First-principles data

When Sc single atom + V_S(top) + V_S(bottom), nearest pair, in free-standing 1T-ZrS₂ monolayer (adsorbed state, 46-atom supercell of the sheet) is calculated with r2SCAN+rVV10, the highest occupied eigenvalue aligned to the electrostatic vacuum potential on the atom's side is -5.22 eV and the LUMO level, with the atom-side vacuum level as zero is -4.99 eV.

We ran r2SCAN+rVV10 on individual Bi atom on a free-standing 1H-MoTe₂ monolayer in which O occupies one Te site of the upper Te plane (adsorbed from above, 63-atom sheet supercell) and found that its highest occupied eigenvalue aligned to the electrostatic vacuum potential on the atom's side is -5.09 eV and its LUMO level, with the atom-side vacuum level as zero is -4.00 eV.

When one Sc atom on free-standing monolayer 1H-WSe2 with two neighbouring empty Se columns (where it lands, in a periodic sheet of 77 atoms) is calculated with HSE06+rVV10 on r2SCAN+rVV10 geometries, the highest occupied eigenvalue aligned to the electrostatic vacuum potential on the atom's side is -4.87 eV and the LUMO level, with the atom-side vacuum level as zero is -3.93 eV.